DFT results

| crystal | symmetry | case | functional | remark | result |
|---|---|---|---|---|---|
| 4H-SiC | P63mc | Si on C's site, 4H polytype, charge +1, spin 1/2, on the quasi-cubic site of C, about C1 symmetry, nucleus: Si with 3 C at 1.87 to 1.88 Å and 1 Si at 2.16 Å, 2.16 Å from the atom with the most spin | hybrid DFT (HSE06) | - | integrated spin magnetization in the atom's Voronoi volume 0.001 electrons; s-orbital spin population in the atom's PAW sphere -0.001 electrons; p-projected spin magnetization within the atom's PAW sphere -0.003 electrons; d-orbital spin population in the atom's PAW sphere 0.003 electrons |
| Co at the (11-24)[1-100] symmetric tilt grain boundary in hcp Ru | - | substituting for Ru, 1.55 solute atoms per nm² | r2SCAN + Landauer transport | this method missed its lab check on pure metals' clean boundaries; what a magnetic solute adds depends strongly on the functional; the functionals differ on the solute's moment; may not be converged | impurity-induced excess boundary resistance (resistance × area) 0.017 fΩ m²; resistance-area product 0.759 fΩ m²; R̄ 57.2 %; G/A (Landauer) 0.7540 ×10¹⁵ S/m² |
| amorphous InGaZnO4 of low density (5.53 g/cm³) | - | O atom (bonded to 1 In, 2 Ga and 1 Zn; 3.76 Å from the defect) at an O vacancy holding one H (charge +1; as H on metal; the missing O was bonded to 1 Ga and 3 Zn; nearest metals Ga at 1.9 Å, Zn at 2.1 Å, Zn at 2.7 Å, Zn at 3.3 Å and Zn at 3.4 Å) | DFT (r2SCAN) | not checked against measurements; a learned potential made the glass; without the cell's charged background, about 0.2 eV higher per unit of positive charge; with the core hole its sign may differ | initial-state chemical shift of the O 1s binding energy from its mean in the defect-free film 0.02 eV; defect-induced initial-state shift in the O 1s binding energy of the same atom -0.13 eV |
| rutile SnO2 | - | point defect H_i, charge +1, no free-carrier scattering, 1e20 defects/cm³, averaged over directions | HSE06 (partly with r2SCAN force constants) + T-matrix and Boltzmann transport | the same calculation in r2SCAN missed its lab check on dopants that give free carriers; the defect's scattering is probably a little low | lattice thermal conductivity κ_L at 200 K 68.1 W m⁻¹ K⁻¹; lattice thermal conductivity κ_L at 400 K 30.9 W m⁻¹ K⁻¹; lattice thermal conductivity κ_L at 600 K 19.9 W m⁻¹ K⁻¹ |
| intermetallic Al3Li | Pm-3m | chlorine at the aluminum position | LAK + defect scattering theory | not checked against measurements | residual resistivity per atomic percent in the dilute limit 13.1 μΩ cm per at.% |
| 5L MoS2 (AbA BcB AbA CaC AcA) | - | sites lettered from the bottom, anions in capitals | optB86b-vdW | not checked against measurements | calculated band gap E_g 0.94 eV |
| bare Mo(110) | - | reaction MoOF4 → MoF4* + O*, 1.12 nm² cell, gas at 10 Pa | transition-state theory on r2SCAN+rVV10 | this method missed its lab check on sticking probabilities; a higher saddle may lie on the way; a lower path may exist; a structure isn't fully relaxed; with estimated vibrations | log10 of the net rate per site in s⁻¹ at 150 °C, ignoring competing reactions 4.3; log10 of the net rate per site in s⁻¹ at 250 °C, ignoring competing reactions 4.2; log10 of the net rate per site in s⁻¹ at 350 °C, ignoring competing reactions 4.2; log10 of the net rate per site in s⁻¹ at 450 °C, ignoring competing reactions 4.2 |
| parallel-stacked bilayer MoSe2 in AbA BcB registry | - | under a vertical pressure of 8 GPa, sites lettered from the bottom, anions in capitals | r2SCAN+rVV10 | not checked against measurements | Γ-point valence band edge referenced to the upper vacuum level -4.925 eV; wavefunction weight on layer 1 from the bottom at the valence band edge E_v 46 %; wavefunction weight on layer 2 from the bottom at the valence band edge E_v 54 %; CBM energy at the K point referenced to the top-surface vacuum level -4.211 eV; layer-projected weight of the conduction band minimum (CBM) on layer 1 from the bottom 100 %; layer-projected weight of the conduction band minimum (CBM) on layer 2 from the bottom 0.00 % |
| B interstitial in the (211) twin boundary of MoSi2 with the C11b structure | - | one solute atom per 0.85 nm² | DFT (r2SCAN) | not checked against measurements | Rice-Wang strengthening energy per solute atom (positive = strengthening, negative = embrittling), solute in its most stable site on either fracture surface -1.16 eV; Δ(2γ_int), solute at its most stable site on either fracture surface -0.22 J m-2; solute segregation energy to the free surface of MoSi2, interstitial bulk reference, most favourable site on either fracture surface (negative favours segregation) -2.38 eV |
| cubic SrTiO3 | Pm-3m | interstitial Zn | DFT (r2SCAN) | - | nearest-neighbour Zn–O distance, charge state +2 1.94 angstrom |
| decomposition of surface-bound CoH(PF3) to surface-bound CoH and PF3 on silicon-terminated CoSi2(111) | - | - | RPBE//rev-vdW-DF2 | the barrier may be too low, as DFT didn't follow the whole path | activation energy from the adsorbed reactant 1.36 eV |
| α-cristobalite SiO2(101) slab bearing 4.9 single silanols (≡Si-OH) per square nanometer of surface | - | band of the antisymmetric N-C stretch of CH3 bonded to N (mixed with the rock of CH3 bonded to N; bend of OH bonded to Si; the lower in wavenumber of 2 such; one mode per cell) at the reacting site before the step O-Hf(C5H5)(NMe2)2* → O-HfH(C5H5)(NMe2)* + MeN=CH2 (earlier: HfCp(NMe2)3 binds at O-H and loses NMe2 as HNMe2), 1.6 nm² cell | r2SCAN+rVV10 | such values missed their lab check in r2SCAN+rVV10 | harmonic wavenumber 1131 cm-1 |
| oxygen vacancy in amorphous In–Ga–Zn–O (In:Ga:Zn = 3:1:1) | - | 168-atom sample no. 7 | HSE06 (relaxed in HSE06) + transition-state theory with r2SCAN prefactors | a learned potential made the glass; not checked against measurements; corrected for the glass's own relaxation | log10 D (cm²/s) at 100 °C, q = +2 -12.5; log10 D (cm²/s) at 200 °C, q = +2 -10.2; log10 D (cm²/s) at 300 °C, q = +2 -8.8; log10 D (cm²/s) at 400 °C, q = +2 -7.8 |
| gaseous WO(OMe)2⁻ | - | anion of: dimethoxooxotungsten | ωB97M-V//ωB97X-D3(BJ) | - | multiplicity of the electronic ground state 2 |
| gas-phase ion-pair formation e⁻ + SnMe2(NH2)2 → SnMe2(NH2)⁺ + NH2⁻ + e⁻ | - | - | ωB97M-V//ωB97X-D3(BJ) | not checked against measurements | thermochemical onset at 0 K 8.74 eV |
| gas-phase ligand exchange between SiBr4 and Zn(C2H5)2 to form SiBr3CH2CH3 and Zn(C2H5)Br | - | - | ωB97X-D3(BJ) | - | d(Si–C) of the new bond in the first product 1.85 angstrom; Mayer bond index for the Si-C bond formed in the first product 1.14; net atomic charge of Si in the first product by Hirshfeld partitioning 0.30 e; Zn–Br internuclear separation for the new bond in the second-listed product 2.24 angstrom; Mayer bond order between the newly bonded Zn and Br atoms in the second product 1.04; Hirshfeld charge of the zinc atom in the second product 0.48 e |
| gas-phase reaction B(OiPr)3 → B(OH)(OiPr)2 + propene | - | - | ωB97M-V//PBE0-D3(BJ) | not checked against measurements | enthalpy of reaction at 298 K 64.9 kJ mol⁻¹; ΔG_rxn at 298 K and 1 bar 7 kJ mol⁻¹; ΔG_rxn at 500 K and 1 bar -34 kJ mol⁻¹; ΔG_rxn at 700 K and 1 bar -75 kJ mol⁻¹ |
| freestanding (-111)-oriented monoclinic Hf0.5Zr0.5O2 (P21/c) thin film with a thickness of 5 cation layers | - | Hf and Zr in alternate planes, with 1 H2O taken up on each face per 44 Å² cell | r2SCAN on r2SCAN+rVV10 geometries | not checked against measurements; sensitive to the arrangement of H | abs(E_vac(top face) − E_vac(bottom face)) 0.57 eV |
| bare wurtzite ZnO(10-10) | - | ordered monolayer of the phosphonic acid C12H27O3P (R-PO(OH)2 → RPO3H* + H*, R = dodecyl, H* on a surface anion), 2.39 molecules per nm², 2 per cell | rev-vdW-DF2 | this kind of calculation missed its lab check; such tilts were far too large | avg. tail tilt vs. surface normal 65 ° |
| Si in place of one Ir atom 0.3 Å below the Al/Ir-terminated IrAl(110) surface | - | - | rev-vdW-DF2 | - | Si height above the topmost atoms of the clean surface -0.17 angstrom; Δr(Si) relative to the lattice site 0.09 angstrom; nearest-neighbor Si–Ir distance 2.44 angstrom; nearest-neighbor Si–Al distance 2.69 angstrom; Si Bader charge 0.33 e; greatest distance moved by a host atom 0.57 angstrom |
| AlN | P6_3mc | threading dislocation of pure edge character (Burgers vector a), Burgers vector 1/3⟨11-20⟩, line along [0001], glide plane (1-100), core structure: open 10 ring, dipole array with cores 18 Å apart | HSE06 on r2SCAN geometries | not checked against measurements | dislocation line energy (core + elastic) 2.800 eV/Å |
| Al replacing Hf in the TiN(001) / a-HfO2 / TiN(001) stack with 5.2 O atoms per nm² in excess | - | 9.4 Å from the electrode's outer plane at interface 2, in the amorphous HfO2, at a site bonded to 7 O, 8.6×10¹³ per cm² | DFT (r2SCAN) | one site in one model | stable charge state for E_F at the electrode Fermi level -1 e; ΔN_Bader of the electrode due to the defect (positive for electrons gained) -0.33; QTAIM atomic charge of Al 2.58 e; distance from the Al atom to its nearest bonded neighbour, O 1.79 angstrom |
| amorphous InGaZnO_x (In/Ga/Zn molar ratio 5/1/3) | - | O atom (neighbours Zn at 2.01 Å (which has 4 O), In at 2.13 Å (5 O), In at 2.15 Å (5 O), Zn at 2.16 Å (4 O); 2.31 Å from the defect) at an O vacancy (charge +2; the missing O was bonded to 2 In, 1 Ga and 1 Zn; nearest metals In at 2.3 Å, In at 2.3 Å, Zn at 2.5 Å, Ga at 2.9 Å and In at 3.3 Å) | r2SCAN with half a core hole | such values missed their lab check; a learned potential made the glass; the structure isn't a minimum in HSE06; includes a lasting rearrangement of the glass | O K-edge XANES onset shift (same atom, with defect minus without) -0.98 eV; E_centroid(with defect) − E_centroid(without defect) for the same atom's O K-edge absorption 0.08 eV |
| YOsB4 | Pbam | r2SCAN structure, axes c < a < b | DFT (r2SCAN) | - | ⟨v_F⟩ 5.25 ×10⁵ m/s |
| bare W(100) | - | one impact of a neutral 8 eV He atom, incident along the normal, on a line that passes 1.45 Å from W at the top and 1.70 Å from W at the top, slab at 0 K, depths below the host's highest atom, negative above it | r2SCAN molecular dynamics | one trajectory, not a mean | slab kinetic energy at 99.8 fs 0.24 eV |
| the gas-phase reaction BH2N(C(CH3)(NCH3))(CH3) → CH3NC(CH3)NCH2 + BH3 | - | - | r2SCAN+rVV10//PBE0-D3(BJ) | the same calculation in ωB97M-V missed its lab check on main-group barriers; the saddle lies below the separated products | single-step activation enthalpy at 298 K 128.5 kJ mol⁻¹ |
| hydrogen-terminated silicon (100)-(2×1) with one hydrogen atom at each end of every dimer | - | band of the symmetric C-H stretch of CH3 bonded to C (one mode per cell) at the reacting site after the step Si-H* + Hf(NEtMe)4 → Si-NEtMe* + HfH(NEtMe)3, 1.2 nm² cell | rev-vdW-DF2 | the product may have lower forms | bond length averaged over the stretching bonds 1.102 angstrom |
| peroxide center from intrinsic hole trapping (q = +2) in amorphous indium-gallium-zinc oxide with a metal atom ratio of 3:2:1 | - | on atoms within a few Å of an O site at the top of the valence band, originally bonded to Zn at 1.90 Å, In at 2.08 Å, In at 2.10 Å | hybrid DFT (HSE06) | a learned potential made the glass; not checked against measurements, and a related check on crystals missed; one site in one model | charge-state transition level (2+/0) under the CBM 1.39 eV; charge-state transition level (2+/0) referenced to the VBM 1.02 eV |
| Σ29 (423)[11-2] symmetric tilt grain boundary in bcc Nb | - | - | PBEsol + Landauer transport | the same calculation in r2SCAN missed its lab check | resistance-area product 0.543 fΩ m²; R̄ 50.7 %; G/A (Landauer) 0.9326 ×10¹⁵ S/m² |
| Mo-substituted orthorhombic Pca2_1 ZrO2 (Mo on 12.5% of cation sites) compensated by vacancies on 6.25% of cation sites | - | stress-free, one quasi-random Zr26Mo4O64 cell, lowest unconstrained path found for polarization reversal in 32 formula units | DFT (LDA) | not checked against measurements | energy barrier for polarization reversal 23.6 meV per formula unit |
| an adatom of Ge on free-standing monolayer 2H-WSe2 | - | - | dielectric-dependent range-separated hybrid r2SCAN | such values missed their lab check | acceptor ionization energy (0/−) 2.59 eV; charge-state transition level (0/−) under the CBM -0.01 eV; (0/-1) charge transition level relative to the vacuum level -3.18 eV |
| free pair of neutral chromium and iridium atoms | - | lowest electronic state found, head-on collision, by centre-of-mass energy | scalar-relativistic CCSD(T) | not checked against measurements | distance of closest approach at 300 eV 0.850 angstrom; distance of closest approach at 1000 eV 0.640 angstrom; distance of closest approach at 3000 eV 0.4608 angstrom |